According to PBEsol on rescaled r2SCAN geometries, P trapped at a vacancy of Si in CoSi (space group P213) (remark: not checked against measurements) has a log10 of the vacancies per host atom needed to trap half of the P (100 °C) of -111.4, a log10 of the vacancies per host atom needed to trap half of the P (400 °C) of -61.7 and a log10 of the vacancies per host atom needed to trap half of the P (800 °C) of -38.7.

At the r2SCAN+rVV10 on rescaled r2SCAN geometries level, P trapped at a vacancy of Ti in TiN (titanium nitride) (space group #225) (remark: not checked against measurements; the small cell strains the interstitial, raising its energy) shows a log10 of the vacancies per host atom needed to trap half of the P (100 °C) of -72.8, a log10 of the vacancies per host atom needed to trap half of the P (400 °C) of -40.5 and a log10 of the vacancies per host atom needed to trap half of the P (800 °C) of -25.6.